* Co5AuS8 (F-43m): HSE06 hybrid DFT theoretical gap of one spin 1.66 eV
* Rh2Pt (P-3m1): r2SCAN meta-GGA absorption of a small sphere in water (400 to 700 nm) 7.2 μm²/μm³, absorption of a small sphere in water (700 to 1350 nm) 1.4 μm²/μm³
* Y2IrAs (Amm2, #38): r2SCAN meta-GGA nearest neighbours (Ir–As) 2.81 Å, nearest neighbours (Y–Ir) 2.87 Å
* HfRh2IrB (P4/mmm, #123): r2SCAN meta-GGA interband ε2 (3 eV) 23, interband ε2 (5 eV) 12
* GeSiS3 (P2_1/c, #14): r2SCAN+rVV10 field gradient Vzz (Ge) -10.0 ×10²¹ V/m², field gradient's asymmetry (Ge) 0.69, quadrupole coupling size (Ge) 47.4 MHz, highest NQR line (Ge) 7.60 MHz, field gradient Vzz (Si) -1.20 ×10²¹ V/m², field gradient's asymmetry (Si) 0.53
* potassium hexabromostannate (P2_1/c, #14): r2SCAN+rVV10 shear modulus 5.9 GPa, Young's modulus 15.7 GPa, Poisson ratio 0.33, density 3.90 g/cm³, hydrostatic bulk modulus 15.3 GPa, universal anisotropy index 1.1 [measured: K2SnBr6 (phase not stated): density 3.783 g/cm³, bulk modulus 12.5 GPa]
* La4ScZn (P4/mmm): r2SCAN meta-GGA mean Bader charge (La) 0.37 e, mean Bader charge (Sc) -0.21 e, mean Bader charge (Zn) -1.25 e
* NaPuVCl6 (P-31c): r2SCAN+U+rVV10 distance to the next valence band of its spin 0.09 eV, distance to the valence top of the other spin 0.08 eV
* Na3USn2Se6 (C2/m, #12), Sn-119 Mossbauer data: r2SCAN+rVV10 isomer shift against CaSnO3 or SnO2 (Sn) 3.81 mm/s, quadrupole splitting (Sn) 0.05 mm/s, field gradient Vzz (Sn) -0.56 ×10²¹ V/m², field gradient's asymmetry (Sn) 0.52
* Ba3GaO4F (I4/mcm): r2SCAN shifted to the HSE06 gap refractive index at long wavelengths 1.86, electronic permittivity 3.46, refractive index at 589 nm 1.89, birefringence at long wavelengths 0.002, birefringence at 589 nm 0.001, Abbe number 42
* CuMnNp2O8 (P-1, #2): r2SCAN+U sizes of spin moments (with spin-orbit coupling, Cu) 0.64 μB, sizes of spin moments (with spin-orbit coupling, Mn) 3.28 μB, net spin moment (with spin-orbit coupling) 0.95 μB per formula unit
* Sc6C3Se2 (C2/m, #12): r2SCAN meta-GGA energy of formation -1.2 eV per atom
* La2GaSn8 (P4/mmm), 119Sn Mössbauer spectrum: r2SCAN meta-GGA mean isomer shift against CaSnO3 or SnO2 2.56 mm/s
* Pd4Au3In (I4/mmm, #139): r2SCAN meta-GGA nearest neighbours (Pd–Au) 2.79 Å, nearest neighbours (Pd–In) 2.79 Å
* Ca2Rh3AuSn4 (P-4m2, #115): r2SCAN meta-GGA nearest neighbours (Rh–Sn) 2.57 Å, nearest neighbours (Au–Sn) 2.68 Å, nearest neighbours (Ca–Sn) 3.43 Å
* Ta4MoC4 (I4/m): r2SCAN meta-GGA reflectance (450 nm) 50 %, reflectance (550 nm) 53 %, reflectance (633 nm) 55 %, reflectance (650 nm) 55 %
* NbWMo (P3m1): r2SCAN meta-GGA width of hyperbolic range 0.00 eV, mean interband ε2 from 800 to 2500 nm 34
* InTi2Br8 (C2/m, #12): r2SCAN+U+rVV10 shifted to the HSE06 gap theoretical onset above band gap 0.01 eV, onset of direct absorption at 10 per μm 1.16 eV, efficiency of an ideal solar cell 0.5 μm thick by direct absorption 29.5 %
* Ca2Pt4Si3Sb (P-4m2, #115): r2SCAN meta-GGA mean Bader charge (Ca) 1.45 e, mean Bader charge (Pt) -1.44 e, mean Bader charge (Si) 0.80 e, mean Bader charge (Sb) 0.46 e
* yttrium (R-3m, #166): r2SCAN meta-GGA energy of formation 0.0 eV per atom
* RbTlCdCl6 (P312, #149): r2SCAN+rVV10 hole mass (in the ab plane) 7.4 m_e
* KSmMgCl6 (P-31c, #163): HSE06 hybrid DFT (remark: 4f levels left out) theoretical band gap 6.5 eV
* α-Li2MnSnS4: r2SCAN meta-GGA sizes of spin moments (with spin-orbit coupling, Mn) 4.20 μB
* Ti5NbC4 (C2/m): r2SCAN meta-GGA theoretical band gap 0.0 eV